With PET-OMat-S (machine-learned potential), we obtain for tetragonal Re₃P [I4̄2m] a frequency of the lowest Γ-point optical mode (negative values denote imaginary frequencies) of 17.37 1/cm.
Calculations on SiS2-type BeCl₂ with DFT-LDA yield a frequency of the lowest Γ-point optical mode (negative values denote imaginary frequencies) of 84.78 1/cm.
With GGA-PBEsol, we obtain for cubic ZrSiO₄ [F4̄3m] a frequency of the lowest Γ-point optical mode (negative values denote imaginary frequencies) of 48.68 1/cm and a one-third of the trace of the high-frequency dielectric tensor of 2.317. Experiment gives ZrSiO4 (zircon, I41/amd) an electronic permittivity of 3.84 (above 10^12 Hz).
With DFT-LDA, we obtain for a 2D form of GaTe a frequency of the lowest Γ-point optical mode (negative values denote imaginary frequencies) of 46.27 1/cm.
With PET-MAD-S 1.6 (machine-learned potential), we obtain for orthorhombic ZnGeN₂ [Ima2] a frequency of the lowest Γ-point optical mode (negative values denote imaginary frequencies) of -185.3 1/cm.
Calculations on a 2D form of WSSe (+1% biaxial strain in its plane) with GGA-PBE yield a frequency of the lowest Γ-point optical mode (negative values denote imaginary frequencies) of 195.6 1/cm.
With PET-OMat-S (machine-learned potential), we obtain for a 2D form of GaS (+4.8% biaxial strain in its plane) a frequency of the lowest Γ-point optical mode (negative values denote imaginary frequencies) of 66.10 1/cm.
With GFN1-xTB (tight binding), we obtain for rhombohedral In₃Al₂NP₄ [R3m] a frequency of the lowest Γ-point optical mode (negative values denote imaginary frequencies) of 36.72 1/cm.
With SevenNet-l3i5+D3(BJ) (machine-learned potential), we obtain for SbInSe2Te [R3m] a frequency of the lowest Γ-point optical mode (negative values denote imaginary frequencies) of 43.64 1/cm.
With PET-OMat-S (machine-learned potential), we obtain for orthorhombic ordered Nb₀.₇₅Ta₀.₂₅O₂ [Cmmm] a frequency of the lowest Γ-point optical mode (negative values denote imaginary frequencies) of 33.15 1/cm.
Calculations on tetragonal RuCoTiSi₆ [I4mm] with PET-OMat-S (machine-learned potential) yield a frequency of the lowest Γ-point optical mode (negative values denote imaginary frequencies) of 133.2 1/cm.
With SevenNet-0 (machine-learned potential), we obtain for orthorhombic Cu₂InGaO₄ [Imm2] a frequency of the lowest Γ-point optical mode (negative values denote imaginary frequencies) of 32.53 1/cm.
With GFN1-xTB (tight binding), we obtain for rhombohedral SiC [R3̄m] (+1.6% uniaxial strain along [11-20]) a frequency of the lowest Γ-point optical mode (negative values denote imaginary frequencies) of 201.3 1/cm.
Calculations on trigonal Cd₃Se₂Te [P3m1] (+2% biaxial strain in the (0001) plane) with DFT-LDA yield a frequency of the lowest Γ-point optical mode (negative values denote imaginary frequencies) of 27.99 1/cm.
With GGA-PBEsol, we obtain for hcp Sn [P6₃/mmc] a frequency of the lowest Γ-point optical mode (negative values denote imaginary frequencies) of 28.59 1/cm.
With PET-MAD-S 1.6 (machine-learned potential), we obtain for orthorhombic NbWO₄ [Cmmm] a frequency of the lowest Γ-point optical mode (negative values denote imaginary frequencies) of 108.3 1/cm.